First-principles data

Mg4ZnO5 (I4/m) by r²SCAN => formation energy -2.69 eV per atom
CsCrH$_{2}$F$_{2}$ (R3m) by r²SCAN+rVV10 => formation energy -1.66 eV per atom
Cs2TlSrBr5 (Pmc21) by r²SCAN => formation energy -1.91 eV per atom
KNi$_{2}$O$_{4}$ (R-3m) by r²SCAN+U => formation energy -1.13 eV per atom
CsBa$_{2}$InPa$_{2}$O$_{9}$ (Amm2) by r²SCAN => formation energy -3.18 eV per atom
YOs$_{2}$Si$_{2}$ (I4/mmm) by r²SCAN+rVV10 => formation energy -0.77 eV per atom
GdB$_{9}$ (P-3m1) by r²SCAN => formation energy -0.33 eV per atom
Ni3FeS4 (P-3m1) by r²SCAN => formation energy -0.48 eV per atom
LiLa4CoO8 (C2/m) by r²SCAN+U => formation energy -3.18 eV per atom
RaSrAt4 (P21/m) by r²SCAN+rVV10 => formation energy -1.69 eV per atom
LiMg$_{2}$Cu$_{3}$ (Cmmm) by r²SCAN => formation energy 0.00 eV per atom
UZr$_{4}$N$_{5}$ (I4/m) by GGA-PBE => formation energy -1.67 eV per atom
WOsB (C2/m) by r²SCAN => formation energy -0.19 eV per atom
CaCrRhO$_{4}$ (Imma) by r²SCAN+U => formation energy -2.17 eV per atom
Li$_{2}$LuAg (F-43m) by r²SCAN => formation energy -0.01 eV per atom
Zr$_{13}$Co$_{14}$Sn$_{7}$Te$_{6}$ (R3) by r²SCAN => formation energy -0.60 eV per atom
LaMnSb (P4/nmm) by r²SCAN => formation energy -0.75 eV per atom
La$_{3}$WN$_{5}$ (Amm2) by r²SCAN => formation energy -1.38 eV per atom
CaMoO$_{4}$ (Cmcm) by r²SCAN => formation energy -2.68 eV per atom; vs measured: CaMoO4 (I41/a): formation enthalpy = -372.3 kcal/mol (298 K)
TiBrCl2 (Cmcm) by r²SCAN+U+rVV10 => formation energy -1.71 eV per atom
LiOsO2F2 (P2/c) by r²SCAN => formation energy -1.93 eV per atom
ZnMn$_{2}$N$_{2}$ (P6$_{3}$/mmc) by r²SCAN => formation energy -0.32 eV per atom
K2LiCuH6 (Fm-3m) by r²SCAN => formation energy -0.08 eV per atom
LiBiFe$_{2}$O$_{6}$ (Fdd2) by r²SCAN+U => formation energy -1.44 eV per atom
Cs$_{3}$MnO$_{2}$(SeO$_{3}$) (P-1) by PBE+U => formation energy -1.66 eV per atom
Li$_{6}$SeS$_{2}$ (Immm) by GGA-PBE => formation energy -1.32 eV per atom
NaFe$_{2}$As$_{2}$ (I4/mmm) by r²SCAN => formation energy -0.30 eV per atom
ordered CdAs$_{0.5}$P$_{1.5}$ (Pc) by r²SCAN+rVV10 => formation energy -0.15 eV per atom
GdIr2Pt3 (P6/mmm) by r²SCAN => formation energy -0.45 eV per atom
β-ReCl$_{4}$ by r²SCAN => formation energy -0.84 eV per atom
HgCo$_{2}$O$_{4}$ (Fd-3m) by r²SCAN => formation energy -1.02 eV per atom
FeCo$_{3}$ (Pm-3m) by GGA-PBE => formation energy 0.01 eV per atom